According to PBEsol, chalcopyrite silver aluminium diselenide (under uniaxial strain of +2% in the [100] direction) (remark: doubtful) has a mean electronic dielectric constant ε∞ of 7.391 and a direction-averaged n(0) of 2.719. Measurements on unstrained AgAlSe2 (chalcopyrite, I-42d) find a refractive index of 2.47. According to AK13, hafnium zirconate (space group P4̄m2) (1/1 superlattice) has a mean electronic dielectric constant ε∞ of 4.856, a direction-averaged n(0) of 2.204 and a birefringence Δn (ne − no) of -0.124. According to PBEsol, the calcium zinc bismuth hydride CaZnBiH (space group P3m1) (remark: doubtful) has a mean electronic dielectric constant ε∞ of 15.61 and a direction-averaged n(0) of 3.951. According to PBEsol, CdZn₃S₂Se₂ (space group R3m) (remark: doubtful) has a mean electronic dielectric constant ε∞ of 6.970 and a direction-averaged n(0) of 2.640. According to PBEsol, the strontium lanthanum fluoride SrLaF₅ (space group C2/c) has a mean electronic dielectric constant ε∞ of 2.594 and a direction-averaged n(0) of 1.611. According to r²SCAN+D3(BJ)-ATM, MgSc₂GeO₆ (space group R3) has a mean electronic dielectric constant ε∞ of 3.983, a direction-averaged n(0) of 1.996 and a birefringence Δn (ne − no) of -0.052. According to r2SCAN, the barium calcium iodide BaCa₂I₆ (space group P3̄1m) has a mean electronic dielectric constant ε∞ of 3.354, a direction-averaged n(0) of 1.831 and a birefringence Δn (ne − no) of -0.017. According to PBEsol, the calcium zinc oxide CaZn₇O₈ (space group P3m1) (under biaxial strain of +2.25% in the (101̄0) plane, other dimensions fixed) (remark: doubtful) has a mean electronic dielectric constant ε∞ of 4.949 and a direction-averaged n(0) of 2.225. According to r2SCAN, Cd₂GeSiAsP₃ (space group P1) has a mean electronic dielectric constant ε∞ of 10.74 and a direction-averaged n(0) of 3.277. At the r2SCAN level, TlGeSbI6 (space group P312) shows a mean electronic dielectric constant ε∞ of 6.084 and a direction-averaged n(0) of 2.466. According to PBEsol, Ga₂AlBAs₄ (space group I4̄2m) (remark: doubtful) has a mean electronic dielectric constant ε∞ of 12.35, a lattice thermal conductivity (κxx + κyy + κzz)/3 at 300 K of 34.84 W/(m K), a κph(300 K) perpendicular to the c axis of 36.89 W/(m K), a κL along the c axis at 300 K of 30.75 W/(m K), an average lattice thermal conductivity of the isotopically pure crystal at 300 K of 35.44 W/(m K) and a direction-averaged n(0) of 3.514. At the LDA level, zinc-blende ZnSe (remark: doubtful) shows a mean electronic dielectric constant ε∞ of 7.510 and a direction-averaged n(0) of 2.740. In experiments on it, the electronic permittivity is 5.7 and the refractive index is 2.4 (infrared).